[WC] Ru3NiAl6 [Amm2], neutral Al vacancy (site 2 of 6), 30-atom cell (remark: doubtful: the average over energy may be far from the value at the Fermi level itself, and can even change the other way): mean density of states in a window of roughly ±0.4 eV centred on E_F = 0.382 states/eV per atom
[HSE06] Y₃TaPt₁₂ [P4/mmm, no. 123], neutral Y vacancy defect (VY) (site 1 of 2), periodic cell with 32 atoms: mean density of states in a window of roughly ±0.4 eV centred on E_F = 0.463 states/eV per atom
[PBEsol] MoPt [Pmma]: mean density of states in a window of roughly ±0.4 eV centred on E_F = 0.682 states/eV per atom
[HSE06] Ni₅Ag₃ [Cmmm, no. 65] (remark: doubtful: the run may have ended in a false, metastable or unconverged electronic or spin state): mean density of states in a window of roughly ±0.4 eV centred on E_F = 0.272 states/eV per atom, degree of spin polarisation around E_F = -18.69 %, maximum site-projected spin moment = 0.962 Bohr magnetons
[LDA] Cr₂MoVN₄ [P6̄m2, no. 187]: mean density of states in a window of roughly ±0.4 eV centred on E_F = 0.550 states/eV per atom
[r2SCAN+SOC] MgLaRu2Ge2 [P4mm], neutral Ge-on-Mg antisite, 24-atom cell: mean density of states in a window of roughly ±0.4 eV centred on E_F = 0.417 states/eV per atom
[HSE06] Ba₄SrInAl₅ [P6̄m2, no. 187], La at the Ba position (LaBa) (14-fold site), site fraction 1/12: mean density of states in a window of roughly ±0.4 eV centred on E_F = 0.514 states/eV per atom
[r2SCAN] Ti₂RuPt₅ [Pbam, no. 55], neutral Ti vacancy defect (VTi), periodic cell with 32 atoms: mean density of states in a window of roughly ±0.4 eV centred on E_F = 0.611 states/eV per atom
[r2SCAN] Nb4B2SnS [Amm2] (remark: doubtful: the average over energy may be far from the value at the Fermi level itself, and can even change the other way): mean density of states in a window of roughly ±0.4 eV centred on E_F = 0.390 states/eV per atom
[r2SCAN+SOC] orthorhombic Pd₂Sn, In at the Sn position (InSn), site fraction 1/8: mean density of states in a window of roughly ±0.4 eV centred on E_F = 0.321 states/eV per atom
[r2SCAN+rVV10] CoRe₂O₈ [P3̄m1, no. 164]: mean density of states in a window of roughly ±0.4 eV centred on E_F = 0.213 states/eV per atom, degree of spin polarisation around E_F = -100 %, maximum site-projected spin moment = 2.705 Bohr magnetons
[LDA] TiAl3-type Pd₃In, Sn at the In position (SnIn), site fraction 1/8 (remark: doubtful: the average over energy may be far from the value at the Fermi level itself, and can even change the other way): mean density of states in a window of roughly ±0.4 eV centred on E_F = 0.514 states/eV per atom
[mBEEF] YSc2Pd4In [R-3m], Hf substituting for Y, 1 in 4: mean density of states in a window of roughly ±0.4 eV centred on E_F = 0.540 states/eV per atom
[PBEsol] Ti3WGe4Si4 [P2], Hf substituting for Ti (next to 6 Ge, 4 Si, 2 Ti and 2 W), 1 in 6: mean density of states in a window of roughly ±0.4 eV centred on E_F = 0.370 states/eV per atom
[HSE06] ScBiRu₂O₆ [R3, no. 146], Hf at the Sc position (HfSc), site fraction 1/4 (remark: doubtful: the average over energy may be far from the value at the Fermi level itself, and can even change the other way): mean density of states in a window of roughly ±0.4 eV centred on E_F = 0.320 states/eV per atom
[HSE06] ZrCuGe [I4/mmm, no. 139], In at the Ge position (InGe), site fraction 1/10: mean density of states in a window of roughly ±0.4 eV centred on E_F = 0.277 states/eV per atom